Simulation summary

Compound & Symmetry & Functional & Result \\
\hline
hexagonal Sc4PbC2S & P-6m2, #187 & r2SCAN meta-GGA & n(C 2p) per atom summed over filled states 3.5; DOS-weighted average of E − EF over occupied C 2p states -2.15 eV; n(S 3p) per atom summed over filled states 4.8; DOS-weighted average of E − EF over occupied S 3p states -4.25 eV \\
rhombohedral Ba2Ni2Si & R-3m, #166 & r2SCAN+rVV10 & C_abs/V of a small sphere in water (400–700 nm) 24 μm²/μm³; C_abs/V of a small sphere in water (700–1350 nm) 8.2 μm²/μm³ \\
monoclinic Y6CS2 & C2/m, #12 & r2SCAN+rVV10 & mean net atomic charge of Y from Bader analysis 1.02 e; mean net atomic charge of C from Bader analysis -2.46 e; mean net atomic charge of S from Bader analysis -1.83 e \\
Fe3Ni12Ga & P4/mmm & r2SCAN meta-GGA & plasma frequency 5.16 eV; Fermi-surface rms average of vF 4.65 ×10⁵ m/s; resistivity–mean free path product (ρλ) 11.1 ×10⁻¹⁶ Ω m²; lowest Drude plasma frequency 4.82 eV; largest principal plasma frequency 5.31 eV; product of resistivity and electron mean free path along the most favourable axis 10.2 ×10⁻¹⁶ Ω m² \\